First-principles data

Compound & Space group & System & Theory & Remark & Total energy per atom referenced to zero strain [meV atom⁻¹] & Average in-plane stress (tensile positive) [GPa] \\
\hline
Al2TaNbO8 & Cm & -1% biaxial strain in the (001) plane & PET-MAD-S 1.6+D3(BJ) (machine-learned potential) & - & 2.285 & -3.121 \\
Mn2Ta2O7 & Fd-3m & +1.6% biaxial strain in the (001) plane & SevenNet-l3i5 (machine-learned potential) & not the ground state & 5.900 & 4.577 \\
perovskite BaSnO3 & - & +2.4% biaxial strain in the (110) plane & PBEsol & - & 14.31 & 6.708 \\
ordered Mg0.5Cd0.5S & R-3m & -0.75% biaxial strain in the (0001) plane & PET-OMat-S (machine-learned potential) & - & 0.929 & -1.028 \\